Simulation summary

Calculations on thermal ALD of HfSi on Si-terminated HfSi(210) (axes b < c < a) from HfCp2Cl2, then SiH2Cl2 (doses: 10 Pa for 2 s then 100 Pa for 10 s, with 5 s purges) with a mean-field microkinetic model on r2SCAN+rVV10//rev-vdW-DF2 (worse than guessing on published processes) (remark: this model missed its lab check; the model has no sink for the precursor's carbon, so any that stays limits growth; no growth of HfSi, with solid SiC favoured; that may be false, as this functional puts deposition too far uphill) yield a net GPC (Hf, 100 °C) of 0.00 atoms/nm², a net GPC (Si, 100 °C) of 0.00 atoms/nm², a net GPC (Hf, 200 °C) of 0.00 atoms/nm², a net GPC (Si, 200 °C) of 0.00 atoms/nm², a net GPC (Hf, 300 °C) of 0.00 atoms/nm² and a net GPC (Si, 300 °C) of 0.00 atoms/nm².